Calculated properties

Crystal & Space group & System & Functional & Remark & e²qQ/h for ¹⁷O [MHz] & Atomic spin population (Voronoi partitioning) [electrons] \\
\hline
bixbyite indium(III) oxide & Ia3̄ & substitutional sodium on the indium site (Na_In), charge -1, spin 1/2, on the In site with 6 O at a mean 2.18 Å, about C1 symmetry, nucleus: O with 4 In at 2.13 to 2.25 Å, 2.69 Å from the atom with the most spin & r²SCAN on HSE06 geometries & this charge is never the stable one & -2.12 & 0.075 \\